## FeINaO₆ [P312, #149]
GGA-PBEsol results
c44: 14.86 GPa
largest atomic spin magnetic moment: 1.642 Bohr magnetons
Poisson's ratio from the Hill-averaged bulk and shear moduli: 0.281
longitudinal sound velocity v_l (polycrystalline): 4.816 km s⁻¹
polycrystalline shear wave velocity: 2.657 km s⁻¹
Debye temperature from elastic wave velocities: 379.8 K

## Ag₄In₅ [C2/m, #12]
LDA results
mean density of states in a window of roughly ±0.4 eV centred on E_F: 0.320 states/eV per atom

## In3Ga5P5As3 [Pmm2], neutral In vacancy (next to 2 As and 2 P), 32-atom cell
AK13 results
computed width of the largest electronic gap close to E_F: 0.467 eV
computed occupied-unoccupied gap: 0.000 eV

## CaSb₂ [Fddd, #70], Sb-site Ga (next to 4 Ca and 8 Sb), substituted fraction x = 1/16
r²SCAN results
remark: doubtful
mean density of states in a window of roughly ±0.4 eV centred on E_F: 0.304 states/eV per atom

## HfMo₂O₁₀Zr [P1̄, #2]
r²SCAN+D3(BJ) results
m_e*: 1.28 m0

## stannite Cu2HgSnSe4 [I-42m]
r²SCAN+rVV10 results
computed occupied-unoccupied gap: 0.000 eV

## BiLa₂S [R3̄m, #166]
TASK results
mean density of states in a window of roughly ±0.4 eV centred on E_F: 0.412 states/eV per atom

## Co₂Cu₅ [Immm, #71]
PET-OMat-S (machine-learned potential) results
Voigt–Reuss–Hill shear modulus: 59.26 GPa
Young's modulus (Voigt–Reuss–Hill average): 157.8 GPa
Poisson's ratio from the Hill-averaged bulk and shear moduli: 0.331
longitudinal sound velocity v_l (polycrystalline): 5.124 km s⁻¹
polycrystalline shear wave velocity: 2.573 km s⁻¹
Debye temperature from elastic wave velocities: 380.1 K

## Sr2Nb2O7 [C2/m], (110) surface, 5.6 Å film
GGA-PBEsol results
ionisation energy: 6.5 eV

## BPt₃ [P222₁, #17], neutral vacant Pt site (site 2 of 3), supercell of 32 atoms
r²SCAN+SOC results
mean density of states in a window of roughly ±0.4 eV centred on E_F: 0.468 states/eV per atom

## AgAuZr₄ (110) surface [P4/mmm, #123], t_film = 6.9 Å
r²SCAN+D3(BJ) results
mean density of states in a window of roughly ±0.2 eV centred on E_F: 1.439 states/eV per atom

## C₄Ta₃Ti₅ [Cm, #8], neutral vacant Ta site (site 1 of 3), pure-element reservoirs, 24-atom supercell
r²SCAN+SOC results
energy of formation: 4.1 eV

## Sc3Pt3CuGe2 [P-62m], (10-10) surface, 5.7 Å film
r²SCAN results
workfunction: 3.9 eV

## K₂NbO₆Ta [Fm3̄m, #225]
PBE0 results
computed E_g: 3.9 eV
measured: KTa0.5Nb0.5O3 (alloy): band gap = 3.6 eV

## ClHK₂O [P2₁/m, #11]
HSE results
separation of the closest pair of atoms: 0.960 Å

## AsBiK₄Na₂ [P6̄m2, #187], Bi-site Se, substituted fraction x = 1/4
PBEsol+SOC results
remark: doubtful
total spin magnetic moment of the cell: 0.245 Bohr magnetons
largest atomic spin magnetic moment: 0.004 Bohr magnetons

## MnRh₃Sc₂ (100) surface [Cmmm, #65], t_film = 8.7 Å
r²SCAN+rVV10 results
magnetic moment per atom: 0.8 μB per atom

## Co₅Ta₄, (100) slab, ~12 Å thick ({110} of the parent cubic lattice), outermost Co replaced by Ni
rev-vdW-DF2 results
workfunction: 4.5 eV

## 1T-Li₂NiO₂ (0001) surface, t_film = 9.9 Å
HSE results
conduction band minimum below the vacuum level: 0.8 eV

## Al₃AuRh₂Zr₃ [P6̄2m, #189], neutral vacant Al site, supercell of 27 atoms
HSEsol+SOC results
mean density of states in a window of roughly ±0.4 eV centred on E_F: 0.328 states/eV per atom

## ClFO₆P₂Te [P3, #143]
rev-vdW-DF2 results
remark: doubtful: two programs disagree under rev-vdW-DF2
direction-averaged hole mass m_h (harmonic mean): 2.530 m0

## BN₂Ti₄ [Cmcm, #63]
HISS results
mean density of states in a window of roughly ±0.4 eV centred on E_F: 0.269 states/eV per atom

## Ir₂La₂PdZn [C2/m, #12]
HSE12s results
mean density of states in a window of roughly ±0.4 eV centred on E_F: 0.340 states/eV per atom
alloy formation enthalpy from the Imma parent compounds LaIrPd and LaIrZn: -93.11 meV per atom

## K3Ag2AuAs2 [C2/m]
PET-OMat-S (machine-learned potential) results
bulk modulus K: 22 GPa